Simulation summary

Crystal	Space group	Case	Method	Remark	Result
orthorhombic Ba2SrBi2	Cmc21	electrons	HSE06 + spin-orbit coupling	-	900 K Seebeck coefficient when doped to 1e+18 carriers per cubic centimeter -508 uV/K; 900 K Seebeck coefficient when doped to 1e+19 carriers per cubic centimeter -344 uV/K; 900 K Seebeck coefficient when doped to 1e+20 carriers per cubic centimeter -167 uV/K; 900 K Seebeck coefficient when doped to 1e+21 carriers per cubic centimeter -64 uV/K
orthorhombic Cu2O3	Fdd2	electrons	r2SCAN + spin-orbit coupling	The undoped crystal's own electrons and holes change the coefficient by 10 μV/K or more up to 10¹⁸ per cm³ at 300 K, up to 10²⁰ at 600 K and up to 10²⁰ at 900 K, and the second set's often at heavier doping and lower temperature too. Those values hang on the gap, and on giving electrons and holes the same relaxation time. r2SCAN usually makes a gap too narrow. HSE06 gives these bands a gap of 1.52 eV	900 K Seebeck coefficient when doped to 1e+18 carriers per cubic centimeter -237 uV/K; 900 K Seebeck coefficient when doped to 1e+19 carriers per cubic centimeter -238 uV/K; 900 K Seebeck coefficient when doped to 1e+20 carriers per cubic centimeter -243 uV/K; 900 K Seebeck coefficient when doped to 1e+21 carriers per cubic centimeter -163 uV/K
Sr2ZnTe2F2	P-4m2	electrons	HSE06 + spin-orbit coupling	-	900 K Seebeck coefficient when doped to 1e+18 carriers per cubic centimeter -528 uV/K; 900 K Seebeck coefficient when doped to 1e+19 carriers per cubic centimeter -337 uV/K; 900 K Seebeck coefficient when doped to 1e+20 carriers per cubic centimeter -195 uV/K; 900 K Seebeck coefficient when doped to 1e+21 carriers per cubic centimeter -137 uV/K
rhombohedral ordered In0.5Ga0.5As0.5P0.5	R3m	electrons	HSE06 + spin-orbit coupling	-	900 K Seebeck coefficient when doped to 1e+18 carriers per cubic centimeter -324 uV/K; 900 K Seebeck coefficient when doped to 1e+19 carriers per cubic centimeter -178 uV/K; 900 K Seebeck coefficient when doped to 1e+20 carriers per cubic centimeter -97 uV/K
BaAg2SnS4	I222	holes	HSE06 + spin-orbit coupling	-	900 K Seebeck coefficient when doped to 1e+18 carriers per cubic centimeter 544 uV/K; 900 K Seebeck coefficient when doped to 1e+19 carriers per cubic centimeter 347 uV/K; 900 K Seebeck coefficient when doped to 1e+20 carriers per cubic centimeter 165 uV/K
rhombohedral KLi6TaO6	R-3m	electrons	r2SCAN + spin-orbit coupling	-	900 K Seebeck coefficient when doped to 1e+18 carriers per cubic centimeter -807 uV/K; 900 K Seebeck coefficient when doped to 1e+19 carriers per cubic centimeter -609 uV/K; 900 K Seebeck coefficient when doped to 1e+20 carriers per cubic centimeter -410 uV/K; 900 K Seebeck coefficient when doped to 1e+21 carriers per cubic centimeter -209 uV/K
monoclinic AuSb2S2	P21/m	holes	r2SCAN + spin-orbit coupling	The undoped crystal's own electrons and holes change the coefficient by 10 μV/K or more up to 10²¹ per cm³ at 300 K, up to 10²¹ at 600 K and up to 10²¹ at 900 K, and the second set's often at heavier doping and lower temperature too. Those values hang on the overlap, and on giving electrons and holes the same relaxation time. r2SCAN can close a real gap. HSE06 gives these bands no gap	900 K Seebeck coefficient when doped to 1e+18 carriers per cubic centimeter 6 uV/K; 900 K Seebeck coefficient when doped to 1e+19 carriers per cubic centimeter 6 uV/K; 900 K Seebeck coefficient when doped to 1e+20 carriers per cubic centimeter 6 uV/K; 900 K Seebeck coefficient when doped to 1e+21 carriers per cubic centimeter 6 uV/K
α-NbO(PO4)	-	electrons	r2SCAN + spin-orbit coupling	-	900 K Seebeck coefficient when doped to 1e+18 carriers per cubic centimeter -851 uV/K; 900 K Seebeck coefficient when doped to 1e+19 carriers per cubic centimeter -653 uV/K; 900 K Seebeck coefficient when doped to 1e+20 carriers per cubic centimeter -455 uV/K; 900 K Seebeck coefficient when doped to 1e+21 carriers per cubic centimeter -259 uV/K
tetragonal Ba4BiPO	I4mm	electrons	HSE06 + spin-orbit coupling	-	900 K Seebeck coefficient when doped to 1e+18 carriers per cubic centimeter -369 uV/K; 900 K Seebeck coefficient when doped to 1e+19 carriers per cubic centimeter -309 uV/K; 900 K Seebeck coefficient when doped to 1e+20 carriers per cubic centimeter -144 uV/K
C2H6BiN9OS	P-1	electrons	HSE06 + spin-orbit coupling	-	900 K Seebeck coefficient when doped to 1e+18 carriers per cubic centimeter -737 uV/K; 900 K Seebeck coefficient when doped to 1e+19 carriers per cubic centimeter -538 uV/K; 900 K Seebeck coefficient when doped to 1e+20 carriers per cubic centimeter -339 uV/K; 900 K Seebeck coefficient when doped to 1e+21 carriers per cubic centimeter -132 uV/K
tetragonal KBrF4	I4/mcm	holes	HSE06 + spin-orbit coupling	The holes are so heavy that they may hop rather than move in bands, which the calculation assumes	900 K Seebeck coefficient when doped to 1e+18 carriers per cubic centimeter 852 uV/K; 900 K Seebeck coefficient when doped to 1e+19 carriers per cubic centimeter 653 uV/K; 900 K Seebeck coefficient when doped to 1e+20 carriers per cubic centimeter 454 uV/K; 900 K Seebeck coefficient when doped to 1e+21 carriers per cubic centimeter 252 uV/K
monoclinic RbBe2P3O10	C2/c	electrons	r2SCAN + spin-orbit coupling	-	900 K Seebeck coefficient when doped to 1e+18 carriers per cubic centimeter -558 uV/K; 900 K Seebeck coefficient when doped to 1e+19 carriers per cubic centimeter -361 uV/K; 900 K Seebeck coefficient when doped to 1e+20 carriers per cubic centimeter -176 uV/K
ThReB4	Cmmm	holes	HSE06 + spin-orbit coupling	-	900 K Seebeck coefficient when doped to 1e+18 carriers per cubic centimeter -11 uV/K; 900 K Seebeck coefficient when doped to 1e+19 carriers per cubic centimeter -11 uV/K; 900 K Seebeck coefficient when doped to 1e+20 carriers per cubic centimeter -11 uV/K; 900 K Seebeck coefficient when doped to 1e+21 carriers per cubic centimeter -11 uV/K
tetragonal HgAl2Te4	I-4	electrons	r2SCAN + spin-orbit coupling	-	900 K Seebeck coefficient when doped to 1e+18 carriers per cubic centimeter -592 uV/K; 900 K Seebeck coefficient when doped to 1e+19 carriers per cubic centimeter -395 uV/K; 900 K Seebeck coefficient when doped to 1e+20 carriers per cubic centimeter -209 uV/K; 900 K Seebeck coefficient when doped to 1e+21 carriers per cubic centimeter -71 uV/K
monoclinic ordered CuInSe0.5S1.5	C2	holes	r2SCAN + spin-orbit coupling	The undoped crystal's own electrons and holes change the coefficient by 10 μV/K or more up to 10¹⁹ per cm³ at 600 K and up to 10²⁰ at 900 K, and the second set's often at heavier doping and lower temperature too. Those values, of which some even have their sign reversed, hang on the gap, and on giving electrons and holes the same relaxation time. r2SCAN usually makes a gap too narrow. HSE06 gives these bands a gap of 1.09 eV	900 K Seebeck coefficient when doped to 1e+18 carriers per cubic centimeter -110 uV/K; 900 K Seebeck coefficient when doped to 1e+19 carriers per cubic centimeter 14 uV/K; 900 K Seebeck coefficient when doped to 1e+20 carriers per cubic centimeter 331 uV/K; 900 K Seebeck coefficient when doped to 1e+21 carriers per cubic centimeter 174 uV/K
monoclinic Sr3Al2P4	C2/c	electrons	r2SCAN + spin-orbit coupling	-	900 K Seebeck coefficient when doped to 1e+18 carriers per cubic centimeter -673 uV/K; 900 K Seebeck coefficient when doped to 1e+19 carriers per cubic centimeter -476 uV/K; 900 K Seebeck coefficient when doped to 1e+20 carriers per cubic centimeter -288 uV/K; 900 K Seebeck coefficient when doped to 1e+21 carriers per cubic centimeter -130 uV/K